1. Pt2 Sr1 Zr1 (P4/mmm, tetragonal): r2SCAN+SOC (remark: doubtful: it includes the strain energy of another functional's geometry) ΔHf -1.0 eV per atom
2. Ni1 Pt2 Si4 (R-3m, rhombohedral): mBEEF (remark: doubtful: it includes the strain energy of another functional's geometry) ΔHf -0.5 eV per atom
3. L12 NbRh3: DFT (r2SCAN) ΔHf -0.6 eV per atom
4. Sb1 Te2 Ti2 (R-3m, rhombohedral): MACE-MPA-0 (machine-learned potential) (remark: doubtful: it includes the strain energy of another functional's geometry) ΔHf -0.6 eV per atom
5. ordered Sc2Te0.5Se0.5 (Cmcm, orthorhombic): PET-OMat-S (machine-learned potential) ΔHf -0.8 eV per atom
6. Cu5 Rh1 (C2/m, monoclinic): hybrid DFT (HSE06) (remark: doubtful: it includes the strain energy of another functional's geometry) ΔHf 0.0 eV per atom
7. Zr4Co3RuSi4 (P-1): DFT-PBEsol (remark: doubtful: it relaxed to a cell whose proportions differ from the given one's by over 8%) ΔHf -0.9 eV per atom
8. Br6 Cu2 Ir1 (R-3, rhombohedral): r2SCAN+D3(BJ)-ATM (remark: doubtful: it includes the strain energy of another functional's geometry) ΔHf -0.6 eV per atom
9. As2 Ta1 (I4/mmm, tetragonal): MS1 (remark: doubtful: it includes the strain energy of another functional's geometry) ΔHf -0.3 eV per atom
10. Bi1 Sb3 Sc6 Te2 (C2, monoclinic): DFT (r2SCAN) ΔHf -1.2 eV per atom
11. Ba2 Cl6 Sr1 (Immm, orthorhombic): r2SCAN+SOC ΔHf -2.9 eV per atom
12. Ge1 Li2 O4 Zn1 (Pmn21, orthorhombic): hybrid DFT (HSE06) ΔHf -2.0 eV per atom
13. S8 V5 (C2/m, monoclinic): DFT (r2SCAN) ΔHf -1.2 eV per atom
14. CaNiCu4 (P-6m2): PET-OMat-S (machine-learned potential) ΔHf -0.1 eV per atom
15. MgScPd4Sn2 (R-3m): hybrid DFT (HSE06) (remark: doubtful: it includes the strain energy of another functional's geometry) ΔHf -0.9 eV per atom
16. Au1 La2 Ni3 Pd3 (Cm, monoclinic): MACE-MPA-0 (machine-learned potential) ΔHf -0.5 eV per atom